{"compound": "amorphous SiO2 surface with an OH density of 4.1 nm⁻²", "system": "reaction O-SiH(NMe2)2* → O-SiH(NMeCH2)* + HNMe2 (hydrogen transfer between ligands; following O-H* + SiH(NMe2)3 → O-SiH(NMe2)2* + HNMe2; the grafted Si is bonded to one O of the surface), surface cell area 1.45 nm²", "method": "RPBE//r²SCAN+rVV10", "remark": "not checked against measurements; one patch of a glass that a learned potential made", "activation barrier [eV]": 2.35}
{"compound": "Si(110) surface with each topmost Si atom bonded to one H atom", "system": "etch step (*Si)(*SiH)SiF2 + HF(g) → (*SiH)SiF3 + *SiH (HF breaking the Si-Si back bond; once the site has reacted with 1 HF), 1.25 nm² supercell", "method": "HSE06-D3(BJ)//r²SCAN+rVV10", "remark": "r2SCAN+rVV10 missed its lab check on barriers; a higher saddle may lie on the way", "activation barrier (from the adsorbed state) [eV]": 1.38, "transition-state energy (relative to the separated reactants) [eV]": 1.13, "reverse barrier [eV]": 2.88}
{"compound": "amorphous Ta2O5 surface with an OH density of 4.7 nm⁻²", "system": "reaction O-H* + Hf(NO3)4 → O-Hf(NO3)3* + HNO3, 1.27 nm² surface unit cell", "method": "HSE06-D3(BJ)//r²SCAN+rVV10", "remark": "r2SCAN+rVV10 missed its lab check on barriers; one patch of a glass that a learned potential made; the saddle may be that of another motion; the slab has a lower form", "activation barrier (from the adsorbed state) [eV]": 1.33, "transition-state energy (relative to the separated reactants) [eV]": -1.16}
{"compound": "clean TiN(100) surface", "system": "reaction Ru(EtCp)(dmpd) → C14H19Ru* + H* (by C-H scission, with the H going to the surface's N; Ru(EtCp)(dmpd) = (2,4-dimethylpentadienyl)(ethylcyclopentadienyl)ruthenium), 1.16 nm² surface unit cell", "method": "RPBE//r²SCAN+rVV10", "remark": "r2SCAN+rVV10 missed its lab check on barriers; its electronic state is in doubt", "activation barrier (from the adsorbed state) [eV]": 1.11}
{"compound": "H-terminated 4H-SiC(0001) (except at the reaction site)", "system": "reaction SiH3* + H* → SiH2* + H2(g) (elimination from an adsorbed fragment; the group's H leaves with the other site's H, and its Si atom bonds to that site) at two neighbouring top atoms (Si-SiH3 and Si-H), 0.98 nm² surface cell", "method": "HSE06-D3(BJ)//r²SCAN+rVV10 with a ωB97M-V cluster correction", "remark": "not checked against measurements", "activation barrier [eV]": 3.32, "reverse barrier (from the adsorbed products) [eV]": 1.72}
{"compound": "a-SiCN:H with 21 at.% H (modeled as Si46N32C26H28)", "system": "reaction Si-C + NH3 → Si-NH2 + H-C of one molecule with one Si-C bond, for one representative 1.9 Å Si–C bond, attacked Si coordinated by 2 N and 2 C, leaving C by 2 H and 2 Si, at 107°, 110° and 112° to the breaking bond", "method": "PBE0-D3(BJ) on r²SCAN+rVV10 geometries", "remark": "barely checked against measurements; the glass is a bond-switching model; other bonds change too; this glass's gap and easiest reactions may be those of defects; probably about 0.2 eV too low, to judge by coupled cluster on molecules; the highest of 2 saddles; includes the molecule's move from another atom, where it may react more easily; a higher saddle may lie on the way", "activation barrier (from the molecule's lowest state beside the bond) [eV]": 0.72}
{"compound": "NH2/NH3-terminated AlN(0001), with NH2 on 3/4 and NH3 on 1/4 of the topmost Al atoms", "system": "reaction N-H* + Ru(C6H6)(chd) → N-Ru(chd)(C6H6·H)* (Ru(C6H6)(chd) = (benzene)(1,3-cyclohexadiene)ruthenium), 1.00 nm² surface unit cell", "method": "r²SCAN+rVV10", "remark": "this method missed its lab check on barriers; a higher saddle may lie on the way; a lower path may exist; the polar slab has an unscreened field", "activation barrier (from the adsorbed state) [eV]": 3.48, "transition-state energy (relative to the separated reactants) [eV]": 2.85}
{"compound": "β-phase Si3N4(0001) covered by 6.0 OH and 6.0 NH per nm²", "system": "reaction O-H* + MoF6 → O-MoF5* + HF, 1.50 nm² surface unit cell", "method": "rev-vdW-DF2//r²SCAN+rVV10", "remark": "r2SCAN+rVV10 missed its lab check on barriers; includes a surface proton's move; the slab has a lower form", "activation barrier (from the adsorbed state) [eV]": 1.02}
{"compound": "Si0.5Ge0.5(100)-(2×1), with one Cl on each dimer atom", "system": "reaction SiH2Cl2 → SiH2Cl* + Cl* (opening one of the surface's Si-Ge bonds), 1.22 nm² cell", "method": "optB88-vdW//r²SCAN+rVV10", "remark": "r2SCAN+rVV10 missed its lab check on barriers; a lower path may exist; one random arrangement of the alloy", "activation barrier (from the adsorbed state) [eV]": 2.26, "transition-state energy (relative to the separated reactants) [eV]": 1.92}
{"compound": "α-Al2O3(0001), hydroxylated, 15.3 bridging OH groups/nm²", "system": "reaction O-H* + Hf(NEtMe)4 → O-Hf(NEtMe)3* + HNEtMe (first ligand exchange), surface cell area 1.37 nm²", "method": "rev-vdW-DF2//r²SCAN+rVV10", "remark": "r2SCAN+rVV10 missed its lab check on barriers", "activation barrier (from the adsorbed state) [eV]": 0.42, "transition-state energy (relative to the separated reactants) [eV]": -0.63, "reverse barrier (from the adsorbed products) [eV]": 0.01}
{"compound": "uncovered monoclinic HfO2 (001)", "system": "etch step CHF3(g) → CHF2 (on 1 Hf and 1 O) + F (on 2 Hf) (CHF3 breaking its C-F bond), surface unit cell of 1.06 nm²", "method": "HSE06-D3(BJ)//r²SCAN+rVV10", "remark": "not checked against measurements; the surface is metastable, as it has a lower form", "activation barrier (from the adsorbed state) [eV]": 0.81, "transition-state energy (relative to the separated reactants) [eV]": 0.30, "reverse barrier [eV]": 3.36, "overall barrier (largest rise from any state to a later one) [eV]": 0.81}
{"compound": "clean (110) surface of tungsten", "system": "reaction C4H10O3P* + H2 → BuPO3H2 + H* at a full inhibitor layer of butylphosphonic acid (bound by BuPO3H2 → PC4H10O3* + ½ H2; 5.4 per nm²), 1.48 nm² surface unit cell", "method": "optB88-vdW//r²SCAN+rVV10", "remark": "r2SCAN+rVV10 missed its lab check on layers' densities and losses", "activation barrier (from the adsorbed state) [eV]": 1.41, "transition-state energy (relative to the separated reactants) [eV]": 1.49, "reaction energy (from the separated reactants to the adsorbed products) [eV]": 1.06, "reaction energy (from the separated reactants to the separated products) [eV]": 2.87, "reaction energy (from the separated reactants to the separated products, with the surface annealed) [eV]": 2.64, "desorption energy of the gaseous product [eV]": 1.81}
{"compound": "clean Si(001)-(2×1) with one Sn atom in the nearest equivalent top-layer site not bonded to the reaction site", "system": "reaction SiH4(g) → SiH3* + H* (dissociative adsorption) at the two atoms of one dimer (bare Si and bare Si), surface cell area 2.36 nm²", "method": "HSE06-D3(BJ)//r²SCAN+rVV10", "remark": "r2SCAN+rVV10 missed its lab check on barriers", "activation barrier (from the adsorbed state) [eV]": 0.27, "transition-state energy (relative to the separated reactants) [eV]": -0.20, "reverse barrier [eV]": 2.07, "overall barrier (largest rise from any state to a later one) [eV]": 0.27}
{"compound": "bare Ge(100), with buckled dimers (p(2×2))", "system": "etch step PF3(g) → F (on 1 Ge) + PF2 (on 1 Ge) (PF3 breaking its P-F bond), 1.28 nm² cell", "method": "r²SCAN+rVV10", "remark": "not checked against measurements; a higher saddle may lie on the way", "activation barrier (from the adsorbed state) [eV]": 0.60, "transition-state energy (relative to the separated reactants) [eV]": -0.18, "reverse barrier [eV]": 0.41}
{"compound": "bare Cu(111)", "system": "reaction C4H4N* + H2O → pyrrole + OH* at a full inhibitor layer of pyrrole (bound by pyrrole → C4H4N* + ½ H2; 4.0 per nm²), 1.48 nm² cell", "method": "RPBE//r²SCAN+rVV10", "remark": "r2SCAN+rVV10 missed its lab check on layers' densities and losses; includes a rearrangement of the surface", "activation barrier (from the adsorbed state) [eV]": 0.12}
{"compound": "clean (0001) surface of ruthenium", "system": "reaction Ru(acac)2(CO)2 → C12H13O6Ru* + H* (by C-H scission; Ru(acac)2(CO)2 = bis(acetylacetonato)dicarbonylruthenium), 1.57 nm² surface unit cell", "method": "RPBE//r²SCAN+rVV10", "remark": "r2SCAN+rVV10 missed its lab check on barriers; the adsorbed molecule has a nearly broken bond", "activation barrier (from the adsorbed state) [eV]": 0.59}
{"compound": "Nb(110) with 3.3 Cl/nm² on the terrace", "system": "etch step *NbCl2 + *Cl → NbCl3(g) (the Nb is an adatom, and takes Cl from the terrace), surface unit cell of 1.23 nm²", "method": "r²SCAN+rVV10", "remark": "not checked against measurements", "activation barrier [eV]": 0.63, "reverse barrier (from the adsorbed products) [eV]": 0.09}
{"compound": "amorphous Y2Si2O7 network", "system": "reaction Y-O + H2O → Y-OH + H-O of one molecule with one Y-O bond, reaction at one typical 2.37 Å bond, where the attacked Y has 7 O ligands and the departing O binds 1 Si and 2 Y at 87° and 129° to that bond", "method": "r²SCAN+rVV10", "remark": "barely checked against measurements; a learned potential made the glass; other bonds change too; probably about 0.2 eV too low, to judge by coupled cluster on molecules; the search is unsure in glasses with a metal; next to no barrier is left with zero-point energy; the attacked bond doesn't fully break", "activation barrier (from the molecule's lowest state beside the bond) [eV]": 0.06}
{"compound": "amorphous InGaZnO4 surface with an OH density of 6.9 nm⁻²", "system": "reaction O-SnMe3* + H2O → O-SnMe2(OH)* + CH4 (co-reactant's ligand exchange; following O-H* + SnMe4 → O-SnMe3* + CH4; the grafted Sn is bonded to one O of the surface), surface cell area 1.16 nm²", "method": "HSE06-D3(BJ)//r²SCAN+rVV10", "remark": "r2SCAN+rVV10 missed its lab check on barriers; a lower path may exist; one patch of a glass that a learned potential made", "activation barrier (from the adsorbed state) [eV]": 1.61, "transition-state energy (relative to the separated reactants) [eV]": 0.92, "reverse barrier (from the adsorbed products) [eV]": 1.84, "overall barrier (largest rise from any state to a later one, desorption included) [eV]": 1.61}
{"compound": "hydroxylated β-Ga2O3 substrate, (010) face, OH site density 5.8 nm^-2 (terminal) and 5.8 nm^-2 (bridging)", "system": "reaction OH* + EtSH → SEt* + H2O (surface group's replacement), surface cell area 1.37 nm²", "method": "RPBE//r²SCAN+rVV10", "remark": "not checked against measurements", "activation barrier (from the adsorbed state) [eV]": 0.23, "transition-state energy (relative to the separated reactants) [eV]": 0.58, "reverse barrier (from the adsorbed products) [eV]": 0.32, "overall barrier (largest rise from any state to a later one, desorption included) [eV]": 0.58}
{"compound": "clean (10-10) surface of InN", "system": "reaction Mg(C5H5)2(g) → MgC5H5* + C5H5* (dissociative adsorption; MgC5H5 goes to the N atom and C5H5 to the In atom) at two bonded surface atoms (bare In and bare N), surface cell area 1.61 nm²", "method": "HSE06-D3(BJ)//r²SCAN+rVV10", "remark": "r2SCAN+rVV10 missed its lab check on barriers; a higher saddle may lie on the way; the saddle covers only a later part of the step; the saddle may be that of another motion", "activation barrier (from an intermediate) [eV]": 0.90, "transition-state energy (relative to the separated reactants) [eV]": -2.80, "reverse barrier (from an intermediate) [eV]": 0.12}
{"compound": "clean (111) surface of rhodium", "system": "reaction aniline → NHPh* + H* (by N-H scission), 0.99 nm² surface unit cell", "method": "rev-vdW-DF2//r²SCAN+rVV10", "remark": "r2SCAN+rVV10 missed its lab check on barriers; its electronic state is in doubt; r2SCAN+rVV10's magnetism here may be an artefact", "activation barrier (from the adsorbed state) [eV]": 1.07, "transition-state energy (relative to the separated reactants) [eV]": -1.77}